Simulation summary

- underdense amorphous InGaZnO₄ of density 5.24 g/cm³, Zn atom (bonded to 4 O; 3.80 Å from the defect) at an O vacancy holding one H (charge +1; as H on metal; the missing O was bonded to 2 In and 1 Ga; nearest metals Ga at 1.8 Å, In at 2.3 Å, In at 2.4 Å, Ga at 3.3 Å and In at 3.4 Å): HSE06 on r2SCAN geometries (remark: such values missed their lab check; a learned potential made the glass) quadrupole coupling C_Q of ⁶⁷Zn 26.5 MHz
- a-InZnO (In:Zn = 1:3), Zn atom (bonded to 4 O; to 3 O without the defect; 2.80 Å from the defect) at an O vacancy (charge +2; the missing O was bonded to 2 In and 2 Zn; nearest metals In at 1.6 Å, Zn at 2.8 Å, In at 2.8 Å, Zn at 3.2 Å and Zn at 3.2 Å): HSE06 on r2SCAN geometries (remark: such values missed their lab check; a learned potential made the glass; includes a lasting rearrangement of the glass) quadrupole coupling C_Q of ⁶⁷Zn 25.0 MHz
- amorphous 5:1:6 indium-gallium-zinc oxide, Zn atom (bonded to 5 O at 2.01 to 2.17 Å), non-defective cell, melt-quench realization 4: LAK on r2SCAN geometries (remark: such values missed their lab check; a learned potential made the glass) quadrupole coupling C_Q of ⁶⁷Zn 17.6 MHz
- amorphous In-Ga-Zn oxide (In:Ga:Zn = 1:1:4), Zn atom (bonded to 4 O; 2.90 Å from the defect) at an O vacancy holding one H (charge -1; as H on metal; the missing O was bonded to 4 Zn; nearest metals Zn at 1.1 Å, Zn at 1.6 Å, Zn at 2.2 Å, Zn at 3.2 Å and Zn at 3.3 Å): HSE06 on r2SCAN geometries (remark: such values missed their lab check; a learned potential made the glass; metals trap two of the electrons, and in HSE06 such forms are almost never as stable as charge +1; includes a lasting rearrangement of the glass) quadrupole coupling C_Q of ⁶⁷Zn 20.2 MHz
- a-GaZnO (Ga:Zn = 1:5), Zn atom (bonded to 3 O and 1 H; to 3 O without the defect; 2.11 Å from the defect) at an O vacancy holding two H (charge 0; as two H on metals; the missing O was bonded to 4 Zn; nearest metals Zn at 1.7 Å, Zn at 1.8 Å, Zn at 2.8 Å, Zn at 2.9 Å and Zn at 3.7 Å): HSE06 on r2SCAN geometries (remark: such values missed their lab check; a learned potential made the glass) quadrupole coupling C_Q of ⁶⁷Zn 45.8 MHz
- a-InZnO (In:Zn = 1:2), Zn atom (bonded to 4 O; to 5 O without the defect; 3.48 Å from the defect) at an O vacancy (charge 0; the missing O was bonded to 2 In and 2 Zn; nearest metals Zn at 1.7 Å, In at 1.8 Å, In at 2.1 Å, Zn at 2.9 Å and Zn at 3.5 Å): r²SCAN (remark: such values missed their lab check; a learned potential made the glass; it may ionize in a larger cell) quadrupole coupling C_Q of ⁶⁷Zn -17.4 MHz, field-gradient asymmetry η 0.24
- amorphous 4:2:3 indium-gallium-zinc oxide, Zn atom (bonded to 4 O; to 5 O without the defect; 2.37 Å from the defect) at an O vacancy holding two H (charge +2; as one H on metal and a hydroxyl; the missing O was bonded to 1 In, 1 Ga and 2 Zn; nearest metals Ga at 1.8 Å, Zn at 2.1 Å, In at 2.5 Å, Zn at 2.9 Å and Zn at 3.5 Å): r²SCAN (remark: such values missed their lab check; a learned potential made the glass) quadrupole coupling C_Q of ⁶⁷Zn -14.3 MHz, field-gradient asymmetry η 0.85
- amorphous In-Ga-Zn oxide (In:Ga:Zn = 2:1:2), Zn atom (bonded to 4 O; 4.00 Å from the defect) at an O vacancy holding one H (charge +1; as H on metal; the missing O was bonded to 1 In, 1 Ga and 1 Zn; nearest metals Ga at 1.8 Å, Zn at 1.9 Å, In at 2.2 Å, In at 3.5 Å and Ga at 3.5 Å): HSE06 on r2SCAN geometries (remark: such values missed their lab check; a learned potential made the glass) quadrupole coupling C_Q of ⁶⁷Zn 30.2 MHz
- amorphous In-Ga-Zn oxide (In:Ga:Zn = 1:1:2), Zn atom (bonded to 4 O; 3.02 Å from the defect) at an O vacancy (charge 0; the missing O was bonded to 2 In and 2 Zn; nearest metals Zn at 1.7 Å, In at 2.2 Å, In at 2.6 Å, Zn at 3.0 Å and Ga at 3.1 Å): LAK on r2SCAN geometries (remark: such values missed their lab check; a learned potential made the glass) quadrupole coupling C_Q of ⁶⁷Zn 24.5 MHz
- amorphous 1:3:6 indium-gallium-zinc oxide, Zn atom (bonded to 4 O; 2.96 Å from the defect) at interstitial H (charge -1; as a hydroxyl; nearest metals Ga at 2.4 Å, Zn at 2.6 Å, In at 2.7 Å, In at 2.7 Å and Zn at 3.0 Å): r²SCAN (remark: such values missed their lab check; a learned potential made the glass; metals trap two of the electrons, and in HSE06 such forms are almost never as stable as charge +1) quadrupole coupling C_Q of ⁶⁷Zn -21.6 MHz, field-gradient asymmetry η 0.80
- amorphous 3:1:2 indium-gallium-zinc oxide, Zn atom (bonded to 4 O; 3.64 Å from the defect) at an O vacancy holding one H (charge +1; as H on metal; the missing O was bonded to 3 In and 1 Zn; nearest metals Zn at 1.8 Å, In at 2.1 Å, In at 2.5 Å, In at 2.6 Å and Zn at 3.6 Å): LAK on r2SCAN geometries (remark: such values missed their lab check; a learned potential made the glass) quadrupole coupling C_Q of ⁶⁷Zn -30.6 MHz
- amorphous 1:2:1 indium-gallium-zinc oxide, Zn atom (bonded to 4 O at 1.87 to 2.26 Å), non-defective cell, melt-quench realization 4: LAK on r2SCAN geometries (remark: such values missed their lab check; a learned potential made the glass) quadrupole coupling C_Q of ⁶⁷Zn 40.3 MHz
- amorphous In-Zn oxide (In:Zn = 1:1), Zn atom (bonded to 4 O; 2.70 Å from the defect) at interstitial H (charge -1; as H on metal; nearest metals Zn at 1.7 Å, In at 1.8 Å, Zn at 2.7 Å, Zn at 2.8 Å and Zn at 2.8 Å): HSE06 on r2SCAN geometries (remark: such values missed their lab check; a learned potential made the glass; usually not the lowest form at this charge) quadrupole coupling C_Q of ⁶⁷Zn 24.2 MHz
- amorphous 2:1:3 indium-gallium-zinc oxide, Zn atom (bonded to 5 O; to 4 O without the defect; 3.77 Å from the defect) at an O vacancy (charge 0; the missing O was bonded to 2 In and 2 Zn; nearest metals Zn at 1.6 Å, In at 1.7 Å, In at 2.4 Å, Zn at 2.4 Å and Zn at 3.7 Å): r²SCAN (remark: such values missed their lab check; a learned potential made the glass) quadrupole coupling C_Q of ⁶⁷Zn -17.0 MHz, field-gradient asymmetry η 0.16
- amorphous 1:3:2 indium-gallium-zinc oxide, Zn atom (bonded to 4 O; 2.52 Å from the defect) at interstitial H (charge +1; as a hydroxyl; nearest metals Zn at 2.4 Å, Zn at 2.5 Å, Ga at 2.6 Å, Zn at 2.7 Å and In at 2.7 Å): HSE06 on r2SCAN geometries (remark: such values missed their lab check; a learned potential made the glass) quadrupole coupling C_Q of ⁶⁷Zn 23.9 MHz